formula	symmetry	system	functional	result
BeAl$_2$SiC$_3$	R3m, No. 160	-	r²SCAN	theoretical energy band gap 0.84 eV
Th$_4$RhSn$_4$	P-43m, No. 215	(100)-oriented surface	r²SCAN	vacuum work function 3.93 eV
BaRhSb	P2$_1$3, No. 198	-	r²SCAN	E$_{form}$ -0.91 eV per atom
Hf3Cd4B4	P-3m1	-	r²SCAN	E$_{form}$ -0.59 eV per atom
CsRb$_2$VSe$_3$S	Pnma, No. 62	-	r²SCAN+rVV10	magnetic moment 0.00 μB/atom
Pd$_2$TaGa	Fm-3m, No. 225	-	r²SCAN	mean atomic volume 15.5 Å³/atom
Nb$_9$As$_2$S$_{10}$	P-62m, No. 189	-	B3LYP	theoretical energy band gap 0.00 eV
ordered Zr$_{0.5}$Ti$_{0.5}$O$_2$	P2/c, No. 13	-	r²SCAN	Wulff-averaged surface energy 1.05 J/m2; surface area fraction of the dominant form on the equilibrium crystal shape 38 %; Wulff shape flatness 1.49; particle elongation (Gibbs–Wulff construction) 1.34; sphericity of the Wulff shape 0.86; E$_{form}$ (5 nm NP) -3.433 eV per atom